Calculated properties

A freestanding sheet of CrFeBr₄ was studied in DFT-PBEsol (remark: not the ground state), where its DOS at the Fermi level equals 1.339 states/eV per atom, its spin polarization around the Fermi energy equals -29.67 % and its highest spin moment of any atom equals 3.294 μB.
Within DFT (LDA), CsIn₄Se₃ (P4/mmm) is found to have a DOS at the Fermi level of 0.401 states/eV per atom.
Within DFT-PBE, dhcp Cu (ε_[112̄0] = +1.5%, uniaxial) is found to have a DOS at the Fermi level of 0.302 states/eV per atom and an average Fermi velocity of 9.866 10⁵ m/s.
Within rSCAN, NbMn (Cmmm) is found to have a DOS at the Fermi level of 1.045 states/eV per atom, an average Fermi velocity of 4.525 10⁵ m/s, a spin polarization around the Fermi energy of -9.77 % and a highest spin moment of any atom of 2.854 μB.